Simulation summary

* Zr2TiCu (space group P4/mmm): r²SCAN+rVV10 computed electronic band gap 0.0 eV
* tetragonal Al4NAs2Sb (space group I-42m), external pressure of 0.5 GPa: rSCAN computed electronic band gap 1.1 eV
* t-ZrO2, ε_[100] = +3%, uniaxial: HSE12 computed electronic band gap 6.1 eV [measured: unstrained ZrO2 (tetragonal, P42/nmc): band gap 5.8 eV]
* hexagonal CaO (space group P63/mmc): HSE06 computed electronic band gap 4.8 eV [measured: CaO (Fm-3m): band gap 7.03 eV]
* tetragonal CaAu2In2 (space group I4/mmm): optB86b-vdW computed electronic band gap 0.0 eV
* trigonal SrBi2O6 (space group P-31m), (10-10)-plane biaxial strain: +4.5%, cell clamped out of plane: SCAN+rVV10 computed electronic band gap 1.3 eV [measured: unstrained SrBi2O6 (P-31m): optical gap 2.0 eV (diffuse reflectance)]
* triclinic Ba2LaRuO6 (space group P-1), external pressure of 4 GPa: HSE06 (remark: not the ground state) computed electronic band gap 2.2 eV
* tetragonal ReAlSn (space group P4/nmm): LAK computed electronic band gap 0.5 eV
* cubic CTe2 (space group Pa-3), external pressure of 6 GPa: B3LYP computed electronic band gap 1.1 eV
* stannite-type CuZn2InS4: r2SCAN computed electronic band gap 1.2 eV
* monoclinic SbH (space group P21/m): r²SCAN+D3(BJ) computed electronic band gap 0.0 eV
* monoclinic BeAg2IBr3 (space group Cm): HSE06 computed electronic band gap 3.7 eV
* monoclinic NaTl2InBr4 (space group P2/m): TASK computed electronic band gap 3.1 eV
* tetragonal Mg2PbSiAs4 (space group I-4): r2SCAN computed electronic band gap 0.9 eV
* monoclinic ordered GeS0.5Se0.25Te0.25 (space group Cm), external pressure of 1.5 GPa: B3LYP computed electronic band gap 0.9 eV
* orthorhombic ordered In0.5Al0.5As0.5P0.5 (space group P2221): HSE06 computed electronic band gap 1.8 eV
* rhombohedral Y2Si (space group R-3m): mBEEF computed electronic band gap 0.0 eV
* tetragonal LaTaN2S (space group P4mm): MS2 computed electronic band gap 1.0 eV
* 1T-SnS2, external pressure of 3 GPa: rev-vdW-DF2 computed electronic band gap 0.9 eV [measured: SnS2 (P-3m1): band gap 2.28 eV (single crystal, p-type, halogen-free vapor transport, 5% excess sulfur)]
* rhombohedral KRb2InCl6 (space group R-3), fixed Cs2KInCl6 cell: HSE06 computed electronic band gap 5.1 eV
* HgLaScCd (space group F-43m): HSE06 computed electronic band gap 0.0 eV
* orthorhombic YGaAl3N5 (space group Imm2), fixed InGaAl3N5 cell: HSE06 computed electronic band gap 3.2 eV
* tetragonal Hf2GeAs3 (space group P-4m2): N12-SX computed electronic band gap 0.0 eV
* orthorhombic Ti2MoAl2 (space group Amm2): r²SCAN+rVV10 computed electronic band gap 0.0 eV
* orthorhombic Ta2AlCo5 (space group C222), ε_[100] = -1.2%, uniaxial: PBEsol+DMFT computed electronic band gap 0.0 eV
* trigonal ordered Hf0.5Zr0.5Se1.5Te0.5 (space group P3m1), under uniaxial strain of -2.25% in the [1-100] direction, other dimensions fixed: HSE06+D3(BJ) computed electronic band gap 0.0 eV
* orthorhombic MgMoRh2 (space group Cmmm): r²SCAN+rVV10 computed electronic band gap 0.0 eV
* C2GeSi5 (space group Pmm2): HSE06 computed electronic band gap 0.0 eV
* orthorhombic Hf2MnVPt4 (space group Cmmm), fixed Mo2MnVPt4 cell: PBEsol+DMFT computed electronic band gap 0.0 eV
* Ba2CuO3 (space group Immm), -0.5% uniaxial strain along [001]: HSE06 computed electronic band gap 0.0 eV
* orthorhombic SnO (space group Pca21): sX-LDA computed electronic band gap 1.9 eV [measured: SnO (P4/nmm): band gap 0.7 eV (indirect, optical absorption)]
* triclinic AgBi3S6 (space group P-1), ε_[010] = +1.6%, uniaxial: HSE06 computed electronic band gap 0.0 eV